Ca6SeTe2S3 (space group C2)
functional: M06-SX
remark: doubtful: it includes the strain energy of another functional's geometry
mixing enthalpy with respect to C2/m Ca₆SeTe₅ and C2/m Ca₆SeS₅: 47.58 meV/atom